Simulation summary

With r²SCAN, we obtain for a neutral vacancy on the oxygen sublattice (V(O)) in La2 O7 Sc1 Ta1 (space group Imma) (16j, frac. coords. 0.19 0.04 0.62, μ_O at the O-rich limit) a ΔE_f of 6.82 eV.
Calculations on a neutral Ca vacancy in Ca5Ge2N6 (space group C2/m) (site 4h at 0 0.25 0.5, Ca-rich) with r²SCAN yield a ΔE_f of 5.37 eV.
Calculations on a neutral vacancy on the germanium sublattice (V(Ge)) in Ge2 Sc1 (space group Cmcm) (4c position, (x, y, z) = (0, 0.75, 0.25), germanium-rich environment) with r²SCAN yield a ΔE_f of 1.05 eV.
With r²SCAN, we obtain for a neutral vacancy on the germanium sublattice (V(Ge)) in Al2 Fe3 Ge1 (space group P63/mmc) (Ge-rich conditions) a ΔE_f of 1.29 eV.
With r²SCAN, we obtain for a neutral vacancy on the boron sublattice (V(B)) in B2 Fe4 Mn1 P1 (space group I4/mcm) (B-rich conditions) a ΔE_f of 1.25 eV.
With r²SCAN, we obtain for a neutral P vacancy in KZn4P3 (space group R-3m) (site 3b at 0 0 0.5, P-rich) a ΔE_f of 2.20 eV.
With r²SCAN+rVV10, we obtain for a neutral vacancy on the tellurium sublattice (V(Te)) in Cd3 Te4 Zn1 (space group P-43m) (Te-rich conditions) a ΔE_f of 2.64 eV.
With r²SCAN+rVV10, we obtain for a neutral Al vacancy in wurtzite AlSb (space group P63mc) (Al-rich) a ΔE_f of 2.84 eV.
Calculations on a neutral vacancy on the palladium sublattice (V(Pd)) in Ge1 Pd1 S3 (space group C2/m) (Pd-rich conditions) with r²SCAN+rVV10 yield a ΔE_f of 2.93 eV.
With r²SCAN, we obtain for a neutral vacancy on the scandium sublattice (V(Sc)) in In1 S1 Sc2 (space group R-3m) (Sc-rich conditions) a ΔE_f of 2.25 eV.
Calculations on a neutral vacancy on the boron sublattice (V(B)) in B6 Ni20 Sc3 (space group Fm-3m) (B-rich conditions) with r²SCAN yield a ΔE_f of 2.23 eV.
Calculations on a neutral vacancy on the tantalum sublattice (v(Ta)) in O25 Ta9 V1 (space group I-4) (8g position, fractional coordinates 0.12, 0.68, 1.0, Ta-rich chemical potential) with r²SCAN yield a ΔE_f of 14.89 eV.
Calculations on a neutral S vacancy in Sr2CuInO3S (space group P4/nmm) (S-rich) with r²SCAN (remark: Another defect let the crystal relax to a form that is 3 meV per atom lower, so the crystal is unstable at 0 K, and these numbers are for the undistorted form) yield a ΔE_f of 3.21 eV.
With r²SCAN, we obtain for a neutral vacancy on the nickel sublattice (V(Ni)) in Cr4 Cu1 Ni1 Se8 (space group F-43m) (Ni-rich conditions) a ΔE_f of 1.06 eV.
With r²SCAN, we obtain for a neutral vacancy on the palladium sublattice (V(Pd)) in Ag3 Mn1 Pd12 (space group P4/mmm) (1d site (0.5, 0.5, 0.5), under Pd-rich conditions) a ΔE_f of 1.12 eV.
Calculations on a neutral Ti vacancy in Ga2Ti7O6 (space group C2/m) (site 4i at 0.34 0 0.04, Ti-rich) with r²SCAN yield a ΔE_f of 2.65 eV.
Calculations on a neutral vacancy on the cadmium sublattice (V(Cd)) in Cd1 Te2 Zn1 (space group R3m) (Cd-rich conditions) with r²SCAN+rVV10 yield a ΔE_f of 2.37 eV.
Calculations on a neutral vacancy on the indium sublattice (V(In)) in In2 Ir1 (space group Fddd) (16g position, fractional coordinates 0.12, 0.12, 0.54, In-rich chemical potential) with r²SCAN yield a ΔE_f of 1.55 eV.
Calculations on a neutral N vacancy in Ti2GaN (space group P63/mmc) (N-rich) with r²SCAN yield a ΔE_f of 5.06 eV.
Calculations on a neutral vacancy on the iridium sublattice (V(Ir)) in Ir1 Sn2 (space group Fm-3m) (Ir-rich conditions) with r²SCAN yield a ΔE_f of 1.53 eV.
With r²SCAN+rVV10, we obtain for a neutral Fe vacancy in mackinawite (FeS) (space group P4/nmm) (Fe-rich) a ΔE_f of 0.69 eV.
Calculations on a neutral vacancy on the manganese sublattice (V(Mn)) in Mn1 O1 Se6 Y4 (space group P63mc) (Mn-rich conditions) with r²SCAN yield a ΔE_f of 2.26 eV.
Calculations on a neutral vacancy on the ruthenium sublattice (V(Ru)) in ReB2-type RuB2 (space group P63/mmc) (Ru-rich conditions) with r²SCAN yield a ΔE_f of 3.62 eV.
Calculations on a neutral vacancy on the vanadium sublattice (v(V)) in cubic HfV2O7 (space group Pa-3) (V-rich conditions) with r²SCAN yield a ΔE_f of 12.24 eV.
With r²SCAN, we obtain for a neutral vacancy on the oxygen sublattice (V(O)) in O8 Ta2 Zn3 (space group C2/c) (at (0.2, 0.38, 0.35), Wyckoff 8f, μ_O at the O-rich limit) a ΔE_f of 5.16 eV.
Calculations on a neutral vacancy on the aluminum sublattice (V(Al)) in Al1 C2 Nb3 (space group P63/mmc) (Al-rich conditions) with r²SCAN yield a ΔE_f of 3.08 eV.
Calculations on a neutral vacancy on the barium sublattice (V(Ba)) in tetragonal tungsten bronze Ba3Nb5O15 (under Ba-rich growth conditions, 2a site at x = 0, y = 0, z = 0) with r²SCAN yield a ΔE_f of 4.28 eV.
Calculations on a neutral vacancy on the lanthanum sublattice (V(La)) in Gd1 Hf2 La1 O7 (space group Imma) (La-rich conditions) with r²SCAN yield a ΔE_f of 12.73 eV.
With r²SCAN, we obtain for a neutral vacancy on the sulfur sublattice (V(S)) in Ga1 Mo4 S8 (space group F-43m) (in the sulfur-rich limit, 16e position at fractional coordinates 0.14, 0.14, 0.14) a ΔE_f of 3.37 eV.
With r²SCAN, we obtain for a neutral vacancy on the oxygen sublattice (V(O)) in Al14 Ca11 O32 (space group C2) (4c position, (x, y, z) = (0.22, 0.3, 0.63), oxygen-rich environment) a ΔE_f of 5.96 eV.
With r²SCAN, we obtain for a neutral Co vacancy in Co3Sn2S2 (space group R-3m) (Co-rich) a ΔE_f of 0.67 eV.
Calculations on a neutral vacancy on the oxygen sublattice (V(O)) in Nb1 O5 P1 (space group Pna21) (under O-rich growth conditions, 4a site at x = 0.12, y = 0.34, z = 0.71) with r²SCAN yield a ΔE_f of 4.63 eV.